Ru₂Ag (P6̄m2) was studied in PBEsol+SOC, where its net moment equals 0.11 μB per atom.
MgLu₂IrO₆ (R3̄) was studied in r2SCAN+rVV10, where its net moment equals 0.10 μB per atom.
Within rVV10, MnCuSe2 (P-4m2) is found to have a net moment of 1.00 μB per atom.
Within rVV10, MnNiPdSe6 (P312) (remark: not the ground state) is found to have a net moment of 0.31 μB per atom.
Within HISS, Fe2Co (Cmmm) is found to have a net moment of 2.55 μB per atom.
Within AM05, Mo2MnVPt4 (Cmmm) (on the lattice of Ta2MnVPt4) is found to have a net moment of 0.31 μB per atom.
V₂Pt₂S₆TeSe (Cm) was studied in DFT (LDA), where its net moment equals 0.15 μB per atom.
B2 NiMn (Pm3̄m) (+4.5% strain along [001], no Poisson relaxation) was studied in DFT-PBEsol, where its net moment equals 2.19 μB per atom.
FeIr₃ (P4/mmm) (+2.25% biaxial strain parallel to (001)) was studied in vdW-DF-C09, where its net moment equals 0.00 μB per atom.
Within DFT-PBEsol, Gd₂Co₂Si₅Ge (Amm2) is found to have a net moment of 1.37 μB per atom.
FeC₂N₂S₂ (C2/m) (+1.5% strain along [100], no Poisson relaxation) was studied in DFT-r2SCAN (remark: not the ground state), where its net moment equals 0.57 μB per atom.
MnFe₂Pt₃ (P2/m) was studied in optB88-vdW (remark: not the ground state), where its net moment equals 1.70 μB per atom.
Within DFT-r2SCAN, FeVF₆ (Fm3̄m) (in the unit cell of FeNbF₆) (remark: doubtful: the cells may be in different spin or electronic states, so their differences needn't come from the stated change) is found to have a net moment of 0.85 μB per atom.
ScMnRhPt (F4̄3m) was studied in DFT-r2SCAN, where its net moment equals 1.22 μB per atom.
cubic perovskite CaFeO₃ (Pm3̄m) was studied in rVV10+U, where its net moment equals 0.80 μB per atom.
Within MS0, Co₂PdPt₅ (I4/mmm) is found to have a net moment of 0.79 μB per atom.
Within rev-vdW-DF2, L12 CrNi3 (Pm-3m) is found to have a net moment of 0.54 μB per atom.
Ni₈Ga (I4/mmm) was studied in DFT-HSE06, where its net moment equals 0.63 μB per atom.
NiGa₂Se₄ (I4̄) was studied in DFT-HSE06, where its net moment equals 0.29 μB per atom.
Fe₈Co₂SnSi (I4/mmm) was studied in HSEsol, where its net moment equals 2.19 μB per atom.
Within DFT-HSE06, Mg₂NiO₃ (Immm) (uniaxially strained by -1.5% along [100]) is found to have a net moment of 0.00 μB per atom.
Sc₂TiGeN (P4/mmm) (in the unit cell of Sc₂TiSnN) was studied in DFT-r2SCAN, where its net moment equals 0.33 μB per atom.
Within PBEsol+SOC, VPt₅ (Cmmm) is found to have a net moment of 0.11 μB per atom.
Within DFT-PBEsol, FeIrCu₂ (P4mm) (remark: not the ground state) is found to have a net moment of 0.16 μB per atom.